First-principles data

Crystal, Symmetry, System, Theory, Remark, Highest optical phonon frequency at Γ [cm-1]
Br1 Te1 Tl3, "C2/m, monoclinic", +3% biaxial strain parallel to (100), r²SCAN, without LO-TO splitting, 101